Simulation summary

ωB97M-V/SMD//B3LYP-D4 run on aqueous cleavage of the Si-O bond of Si(OH)2-O in the ring Si(OH)2O(Si(OH)2O) (a cluster model of strained SiO2) by F⁻, 3 further explicit waters, etchant at 1 mol/L, associative path (remark: this method missed its lab check) finished: Gibbs energy barrier at 25 °C (largest rise from the reactants or any minimum reached first) = 20.2 kJ/mol, log10 of the Eyring rate per bond in s⁻¹ (25 °C, 1 mol/L of etchant) = 9.3, log10 of the second-order Eyring rate constant per bond in L mol⁻¹ s⁻¹ (25 °C, dilute limit) = 9.3
ωB97M-V/SMD//B3LYP-D4 run on the aqueous cleavage of the Si-O bond of Si(OSiH3)2(OH)-OSiH3 (a cluster model of SiO2) by H2F3⁻, 3 further explicit waters, etchant at 1 mol/L, associative path (remark: this method missed its lab check) finished: Gibbs energy barrier at 25 °C (largest rise from the reactants or any minimum reached first) = 43.9 kJ/mol, log10 of the Eyring rate per bond in s⁻¹ (25 °C, 1 mol/L of etchant) = 5.1, log10 of the second-order Eyring rate constant per bond in L mol⁻¹ s⁻¹ (25 °C, dilute limit) = 5.1
ωB97M-V/C-PCM//B3LYP-D4 run on Ge–O bond cleavage in GeCl2(OH)-OGeH3 (a cluster model of GeO2) by H2O2 in aqueous solution with the reagent's O–O bond left intact, 3 further explicit waters, etchant at 1 mol/L, associative path (remark: this method missed its lab check) finished: Gibbs energy barrier at 25 °C (largest rise from the reactants or any minimum reached first) = 51.3 kJ/mol, log10 of the Eyring rate per bond in s⁻¹ (25 °C, 1 mol/L of etchant) = 3.8
ωB97M-V/SMD//B3LYP-D4 run on aqueous-phase reaction of OH⁻ with SiH2(OH)-SiH3 (Si cluster model) that breaks the Si-Si bond, 3 further explicit waters, etchant at 1 mol/L, associative path (remark: this method missed its lab check) finished: Gibbs energy barrier at 25 °C (largest rise from the reactants or any minimum reached first) = 50.0 kJ/mol, log10 of the Eyring rate per bond in s⁻¹ (25 °C, 1 mol/L of etchant) = 4.0, log10 of the second-order Eyring rate constant per bond in L mol⁻¹ s⁻¹ (25 °C, dilute limit) = 5.8
ωB97M-V/SMD//B3LYP-D4 run on the aqueous oxidation of the Ge-Si bond of Ge(OSiH3)2(SiH3)-SiH3 (a cluster model of SiGe under its native oxide) by peracetic acid, 3 further explicit waters, etchant at 1 mol/L, multistep oxidation (remark: this method missed its lab check; ωB97M-V's barriers for Ge and SiGe are far above those from measured etch rates) finished: Gibbs energy barrier at 25 °C (largest rise from the reactants or any minimum reached first) = 82.0 kJ/mol, log10 of the Eyring rate per bond in s⁻¹ (25 °C, 1 mol/L of etchant) = -1.6, log10 of the second-order Eyring rate constant per bond in L mol⁻¹ s⁻¹ (25 °C, dilute limit) = -1.6
ωB97M-V/C-PCM//B3LYP-D4 run on the aqueous cleavage of the Si-Si bond of SiH(SiH3)(OH)-SiH3 (a cluster model of silicon) by HF2⁻, 3 further explicit waters, etchant at 1 mol/L, associative path (remark: this method missed its lab check) finished: Gibbs energy barrier at 25 °C (largest rise from the reactants or any minimum reached first) = 61.5 kJ/mol, log10 of the Eyring rate per bond in s⁻¹ (25 °C, 1 mol/L of etchant) = 2.0
PBE0-D3(BJ)/SMD//B3LYP-D4 run on aqueous Si-N acid hydrolysis of SiF3-N(SiH3)2 (SiN cluster model) with H3O⁺, 3 further explicit waters, etchant at 1 mol/L, an alternative to the lowest path found, associative path (remark: this method missed its lab check; ωB97M-V's Si-N barriers are far below those from measured etch rates) finished: Gibbs energy barrier at 25 °C (largest rise from the reactants or any minimum reached first) = 68.7 kJ/mol
ωB97M-V/C-PCM//B3LYP-D4 run on cleavage of the Si–Si bond in the Si cluster model SiH2(OH)-SiH2OH by HF in water, 3 further explicit waters, etchant at 1 mol/L, associative path (remark: this method missed its lab check) finished: Gibbs energy barrier at 25 °C (largest rise from the reactants or any minimum reached first) = 64.0 kJ/mol, log10 of the Eyring rate per bond in s⁻¹ (25 °C, 1 mol/L of etchant) = 1.6